Calculated properties

crystal; space group; system; expt.; functional; remark; conduction-band effective mass [m0]
cesium silver antimony chloride double perovskite; -; (111)-plane biaxial strain: +2.4%; -; WC; -; 0.36
1T-tin disulfide; -; (0001)-plane biaxial strain: -3%; -; PBE+D3(BJ); -; 0.38
NiHfGe; F-43m; -; -; r2SCAN meta-GGA; -; 0.65
ZnO; F-43m; -; ZnO (wurtzite, P63mc): electron mass = 0.27 m_e; DFT (PBE); -; 0.12
zincblende beryllium sulfide; F-43m; at 3 gigapascals; -; r²SCAN+D3(BJ); -; 0.36
cubic aluminum phosphide; -; -; -; WC; -; 0.31
calcite CaCO3; R-3c; +1.5% uniaxial strain along [0001]; -; DFT (PBEsol); doubtful; 1.81
AlInP2; P-4m2; -; -; DFT (PBEsol); -; 0.25